DFT results

compound; case; functional; remark; isotropic hyperfine coupling A_iso of the ⁷³Ge nucleus [MHz]; b(⁷³Ge) (hyperfine tensor with A∥ = a + 2b) [MHz]
rutile GeO₂; Hg replacing Ge, charge -1, spin 1/2, about D2h symmetry, nucleus: Ge with 6 O at 1.78 to 1.93 Å, 3.5 Å from the atom with the most spin, mean of 4 alike; DD-PBE0 on HSE06 geometries; the isotropic part lacks core polarization; 1.16; -0.05